O vacancy near the SiO₂/strained-Si₀.₅Ge₀.₅(001) interface, strain set by Si, z = 4.5 Å into a-SiO₂ (z = 0 at interface 2), bonding neighbors: 2 Si by r²SCAN (remark: one site in one model; shallow levels aren't counted) => stable charge across the gap of Si0.5Ge0.5 0.00 e